[GGA-PBEsol] S₆Se₂Sn₃Zr (Cm): D_calc = 4.620 g/cm3, nearest-neighbor distance averaged over all atoms = 2.560 Å, a = 12.76 Å, b-axis lattice constant = 7.488 Å, lattice parameter c = 7.327 Å, lattice angle β of the conventional cell = 125.0 degrees
[rev-vdW-DF2] WSeTe (P3m1): D_calc = 9.399 g/cm3, nearest-neighbor distance averaged over all atoms = 2.623 Å, a = 3.396 Å, lattice parameter c = 6.907 Å, average of the 6 shortest interatomic distances from the W site = 2.658 Å
[r2SCAN meta-GGA] NaO₂W (R3̄m): D_calc = 9.660 g/cm3, nearest-neighbor distance averaged over all atoms = 2.178 Å, a = 2.812 Å, lattice parameter c = 17.99 Å, average of the 6 shortest interatomic distances from the W site = 2.145 Å
[GGA-PBE] AsCa₂Li₂Sb (P4mm): D_calc = 2.649 g/cm3, nearest-neighbor distance averaged over all atoms = 2.713 Å, a = 5.067 Å, lattice parameter c = 7.098 Å, mean distance between the Li site and its first-shell neighbors = 2.597 Å
[GGA-PBEsol] Sr2MnTeO6 (I4/m) (remark: not the ground state): D_calc = 5.894 g/cm3, nearest-neighbor distance averaged over all atoms = 2.095 Å, a = 5.612 Å, lattice parameter c = 8.118 Å, average of the 6 shortest interatomic distances from the Mn site = 2.091 Å
[GGA-PBEsol] Pb2CdS2Se (P3m1): D_calc = 7.614 g/cm3, nearest-neighbor distance averaged over all atoms = 2.847 Å, a = 4.104 Å, lattice parameter c = 10.02 Å, average of the 6 shortest interatomic distances from the Cd site = 2.785 Å
[GGA-PBEsol] O₈Ti₃Zr (Pmm2): D_calc = 4.652 g/cm3, nearest-neighbor distance averaged over all atoms = 1.882 Å, a = 3.698 Å, b-axis lattice constant = 6.305 Å, lattice parameter c = 5.554 Å, average of the 4 shortest interatomic distances from the Ti site = 1.894 Å
[GGA-PBE] Ga3Al3As5P (P3m1): D_calc = 4.157 g/cm3, nearest-neighbor distance averaged over all atoms = 2.458 Å, a = 4.031 Å, lattice parameter c = 19.75 Å, average of the 4 shortest interatomic distances from the P site = 2.427 Å
[r2SCAN meta-GGA] SrCaZr2O6 (P4mm): D_calc = 4.718 g/cm3, nearest-neighbor distance averaged over all atoms = 2.134 Å, a = 4.100 Å, lattice parameter c = 8.504 Å, average of the 6 shortest interatomic distances from the Zr site = 2.089 Å
[rev-vdW-DF2] AlAsBN (P3m1): D_calc = 3.748 g/cm3, nearest-neighbor distance averaged over all atoms = 2.088 Å, a = 2.647 Å, lattice parameter c = 9.252 Å, average of the 9 shortest interatomic distances from the As site = 2.710 Å
[GGA-PBE] Fe₃Ni₂Pd₄Si₃ (P3̄m1): D_calc = 8.407 g/cm3, nearest-neighbor distance averaged over all atoms = 2.438 Å, a = 4.181 Å, lattice parameter c = 10.37 Å, mean distance between the Pd site and its first-shell neighbors = 2.691 Å
[GGA-PBEsol] NO₂SrTa (Ama2): D_calc = 8.092 g/cm3, nearest-neighbor distance averaged over all atoms = 2.112 Å, a = 8.002 Å, b-axis lattice constant = 8.133 Å, lattice parameter c = 7.936 Å, d_min(Ta–any atom) = 1.962 Å
[GGA-PBE] B1 OZn: D_calc = 6.620 g/cm3, nearest-neighbor distance averaged over all atoms = 2.169 Å, a = 4.338 Å, d_min(Zn–any atom) = 2.169 Å; vs experimental value: density 6.91 g/cm³ (rock salt), a = 4.275 Å (rocksalt, high-pressure phase, X-ray diffraction)
[GGA-PBEsol] C₂ScZr (R3̄m): D_calc = 5.273 g/cm3, nearest-neighbor distance averaged over all atoms = 2.321 Å, a = 3.296 Å, lattice parameter c = 16.09 Å, average of the 6 shortest interatomic distances from the Zr site = 2.315 Å
[GGA-PBEsol] HfMoNbO₈Zr (P2): D_calc = 6.037 g/cm3, nearest-neighbor distance averaged over all atoms = 2.015 Å, a = 5.648 Å, b-axis lattice constant = 5.645 Å, lattice parameter c = 5.783 Å, lattice angle β of the conventional cell = 118.9 degrees
[GGA-PBEsol] GeLi (Immm): D_calc = 3.456 g/cm3, nearest-neighbor distance averaged over all atoms = 2.467 Å, a = 4.221 Å, b-axis lattice constant = 5.399 Å, lattice parameter c = 6.711 Å, mean distance between the Ge site and its first-shell neighbors = 2.365 Å; vs experimental value: GeLi (I41/a): density 3.75 g/cm³